Simulation summary

| Formula | Symmetry | Case | Theory | Calculated band gap [eV] |
|---|---|---|---|---|
| AgAl | P-6m2 | (11-20) surface, 4.4 Å film | DFT-PBE | 0.00 |